N2H4 on bare low-quartz SiO2(0001) with siloxane bridges, undissociated, 0.70 molecules/nm² by RPBE-D3//r2SCAN+rVV10 (remark: not checked against measurements) → adsorption energy E_ads (negative = exothermic) -0.26 eV
diamond cubic Si (space group Fd-3m), Te on Si's site, charge +2, no free-carrier scattering, 1e20 defects/cm³ by HSE06 (partly with r2SCAN force constants) + T-matrix and Boltzmann transport (remark: the same calculation in r2SCAN missed its lab check on dopants that give free carriers) → κ_lat at 300 K with the defects modeled as pure mass disorder 76.8 W/m·K, phonon thermal conductivity at 300 K with defect-induced force-constant changes but no mass difference 142 W/m·K
carbon (space group Fd-3m, cubic), cerium on a lattice site, neutral charge state by r2SCAN + T-matrix and Boltzmann transport (remark: this method missed its lab check) → κ_L at 300 K with 1 × 10¹⁷ defects/cm³ 2310 W/m·K, lattice component of the thermal conductivity at 300 K with 1 × 10¹⁸ defects per cm³ 2130 W/m·K, κ_lat(300 K) at a defect concentration of 1×10¹⁹ cm⁻³ 1360 W/m·K, κ_latt(300 K) at a defect concentration of 1×10²⁰ cm⁻³ 378 W/m·K
gaseous Ru(CO)(PMe3)⁺, cation of: carbonyl(trimethylphosphine)ruthenium by ωB97M-V//ωB97X-D3(BJ) → multiplicity of the most stable spin state 2
a-HfO2 (6.7 OH/nm²), reaction C3H9OSi* + H* → C3H10OSi at a full inhibitor layer of methoxytrimethylsilane (bound by SiMe3(OMe) + H* → SiC3H9* + CH4O; 2.5 per nm²), 1.19 nm² surface unit cell by transition-state theory on r2SCAN+rVV10 (remark: this method missed its lab check on layers' densities and losses; one patch of a glass that a learned potential made) → lg(r_net / s⁻¹) per site, competing pathways excluded, T = 150 °C -7.8, lg(r_net / s⁻¹) per site, competing pathways excluded, T = 250 °C -2.9, lg(r_net / s⁻¹) per site, competing pathways excluded, T = 350 °C 0.5, lg(r_net / s⁻¹) per site, competing pathways excluded, T = 450 °C 2.9
Ge(100)-(2×1) with OH-Ge-Ge-H dimers, all oriented the same way along the row, reaction O-H* + HfCl4 → O-HfCl3* + HCl (first ligand exchange), surface cell area 1.28 nm² by rev-vdW-DF2//r2SCAN+rVV10 (remark: not checked against measurements) → E_ads before reaction (negative = bound) -1.42 eV, reaction energy ΔE, separated reactants → separated products -0.58 eV, energy change from separated reactants to products still adsorbed on the surface -0.69 eV, desorption energy of the gaseous product 0.11 eV
B–Zr pair (neutral atoms, isolated), lowest electronic state found, head-on collision, vs. center-of-mass energy by scalar-relativistic PBE0 (remark: not checked against measurements) → r_min at 1000 eV 0.3759 Å, r_min at 3000 eV 0.2303 Å
Si(CH3)3(OC(CF3)(CHC(CF3)(O))) adsorbed on Ru(0001) by rev-vdW-DF2 → maximum C-F bond length within the adsorbate 1.37 Å
Si(001)-(2×1) with spectator H adatoms and a single P atom in the closest equivalent top-layer site without a direct bond to the reaction site, reaction Cl* + H* → HCl(g) (recombinative desorption) at the two atoms of one dimer (Si-Cl and Si-H), H-free P, 2.36 nm² cell by HSE06-D3(BJ)//r2SCAN+rVV10 (remark: not checked against measurements; a bare dimer is flat rather than buckled in some state) → ΔE_rxn (separated products) 2.99 eV, reaction energy, final state = products on the surface before desorption 2.82 eV, desorption energy of the gaseous product 0.17 eV
gaseous HfH3Cl, name: chlorotrihydridohafnium by ωB97M-V//ωB97X-D3(BJ) → H 1s weight in the hole orbital created by vertical ionization 66 %, Hf 5d weight in the hole orbital created by vertical ionization 25 %, fraction of the vertically ionized orbital outside the occupied free-atom shells 5 %, RMS radius of the orbital vacated by vertical ionization 1.8 Å
the gas-phase dissociation AlMeCl → AlMe + Cl by r2SCAN-D4//ωB97X-D3(BJ) (remark: not checked against measurements) → 0 K bond dissociation energy 3.94 eV
Al vacancy diffusion along the Σ3(112)[1-10] symmetric tilt grain boundary in CsCl-type NiAl by DFT-PBEsol (remark: not checked against measurements) → energy barrier to migration along [1-10] 1.56 eV, energy barrier to migration along [11-1] 2.00 eV, lowest-direction migration energy relative to bulk -0.34 eV, migration barrier in the easiest direction minus the bulk's, plus the segregation energy -0.72 eV